PET-OMAD-S (machine-learned potential) gives monoclinic Mg3Hf5ZrN3 [Cm] an incompressibility of 104 GPa. DFT-PBEsol gives tetragonal ZrPt2Ni [P4/mmm] an incompressibility of 230 GPa. PET-OMat-S (machine-learned potential) predicts that orthorhombic CaGa2Te4 [Cccm] has an incompressibility of 23 GPa. DFT-PBEsol gives cubic MgYPd4 [F-43m] an incompressibility of 137 GPa. optPBE-vdW predicts that orthorhombic Pb3SnS2Se2 [Cmmm] has an incompressibility of 49 GPa. rVV10 predicts that trigonal Re4S3Se5 [P3m1] has an incompressibility of 46 GPa. PET-OMAD-S (machine-learned potential) predicts that Al2BiSbTe4 [P2/m] has an incompressibility of 54 GPa. DFT-PBEsol gives monoclinic Ta2O5 [C2/m] an incompressibility of 67 GPa. MACE-MPA-0 (machine-learned potential) gives monoclinic Ti3TaAl4 [C2] an incompressibility of 135 GPa. PET-OMat-S (machine-learned potential) gives Ga2AlIn4P7 [Imm2] an incompressibility of 66 GPa. DFT-PBEsol gives tetragonal TaAgGa2 [P4/mmm] an incompressibility of 149 GPa. DFT-PBEsol gives hexagonal Zr2CAs [P63/mmc] an incompressibility of 172 GPa. MACE-MPA-0 (machine-learned potential) gives Mg4SiGeO8 [F-43m] an incompressibility of 158 GPa. PET-OMat-S (machine-learned potential) predicts that monoclinic Cd2Zn3Se3TeS [Cm] has an incompressibility of 48 GPa. DFT-PBEsol predicts that orthorhombic BaTl2Se4 [Cccm] has an incompressibility of 28 GPa. PET-OMat-S (machine-learned potential) predicts that tetragonal HfRu4Zn2Ge [P4/mmm] has an incompressibility of 192 GPa.